formula	system	theory	remark	result
clean W(110)	reaction SiH2(NEt2)2 → SiH2(NEt2)* + NEt2* (SiH2(NEt2)2 = bis(diethylamino)silane) at a full inhibitor layer of (dimethylamino)trimethylsilane (bound by SiMe3(NMe2) → SiC5H14N* + ½ H2; 2.0 per nm²), surface cell area 1.48 nm²	r2SCAN+rVV10	other bonds change too; the inhibitors move aside, over an unknown barrier	reacting Si-N distance at the transition state 2.62 Å; reacting Si-W distance at the transition state 2.48 Å; reacting N-W distance at the transition state 2.08 Å
a-TiO2 slab with 4.1 surface OH per nm²	reaction O-[C5H13O2Si]* + Hf(NMe2)4 → O-Hf(NMe2)3* + [C5H13O2Si]NMe2* (Hf(NMe2)4 = tetrakis(dimethylamido)hafnium) at a full inhibitor layer of trimethoxy(propyl)silane (bound by Si(nPr)(OMe)3 + H* → SiC5H13O2* + CH4O; 2.0 per nm²), less one molecule per cell,, surface cell area 1.46 nm²	r2SCAN+rVV10	an unconfirmed saddle; one patch of a glass that a learned potential made	reacting Si-N distance at the transition state 1.83 Å; reacting Hf-O distance at the transition state 2.24 Å; reacting Si-O distance at the transition state 2.35 Å; reacting Hf-N distance at the transition state 2.37 Å
hydroxylated monoclinic ZrO2 (-111) surface with a bridging OH density of 4.5 nm⁻²	reaction O-[C4H12NSi]* + Zr(NMe2)4 → O-Zr(NMe2)3* + [C4H12NSi]NMe2* (Zr(NMe2)4 = tetrakis(dimethylamido)zirconium) at a full inhibitor layer of bis(dimethylamino)dimethylsilane (bound by SiMe2(NMe2)2 + H* → SiC4H12N* + C2H7N; 2.3 per nm²), less one molecule per cell,, surface cell area 1.33 nm²	r2SCAN+rVV10	an unconfirmed saddle	reacting Si-N distance at the transition state 1.90 Å; reacting Zr-O distance at the transition state 2.18 Å; reacting Si-O distance at the transition state 2.39 Å; reacting Zr-N distance at the transition state 2.43 Å
a-SiO2 slab with 4.1 surface OH per nm²	reaction O-[C4H12NSi]* + Hf(NMe2)4 → O-Hf(NMe2)3* + [C4H12NSi]NMe2 (Hf(NMe2)4 = tetrakis(dimethylamido)hafnium) at a full inhibitor layer of bis(dimethylamino)dimethylsilane (bound by SiMe2(NMe2)2 + H* → SiC4H12N* + C2H7N; 2.1 per nm²), surface cell area 1.45 nm²	r2SCAN+rVV10	one patch of a glass that a learned potential made; the slab has a lower form	reacting Si-N distance at the transition state 2.60 Å; reacting Hf-O distance at the transition state 2.64 Å; reacting Si-O distance at the transition state 1.78 Å; reacting Hf-N distance at the transition state 2.14 Å